Computed values

According to r2SCAN meta-GGA, lithium yttrium tungstate (LiYW2O8) in P2/c, #13 has a percent expansion of the a axis for 1% volume expansion of 0.12, a percent change in lattice parameter b per 1% change in volume of 0.75 and an axial strain εc (%) at a volume strain of 1% of 0.33.
At the r2SCAN meta-GGA level, beryllium sulfide (BeS) in R3m, #160 (remark: signs depend on the cell's orientation) shows a linear electrooptic coefficient r33 (electronic only) of -0.52 pm/V, a linear electrooptic coefficient r22 (electronic only) of -0.28 pm/V, a linear electrooptic coefficient r13 (electronic only) of 0.24 pm/V and a linear electrooptic coefficient r51 (electronic only) of 0.24 pm/V.
At the r2SCAN meta-GGA level, Cr3Si-type Nb3Rh shows a relative increase in electrical resistivity with temperature at 300 K of 0.36 % per K, a 77 K resistivity of 4.8 μΩ cm, a ρ_wire (8 nm, 300 K, best of three axes) of 45 μΩ cm, a current-weighted MFP at 300 K of 5.0 nm, a Drude relaxation time at 300 K of 10 fs and a Wiedemann–Franz estimate of κe at T = 300 K of 23 W/m-K.
According to r²SCAN+rVV10, CuGaBrCl3 in P1 (at 300 K) has a size of cubic forces relative to harmonic forces in per cent for classical thermal motion of 23, a percent of heat-carrying phonon scattering due to four-phonon processes of 23 and a coherences' conductivity κC as a percentage of total lattice thermal conductivity of 12.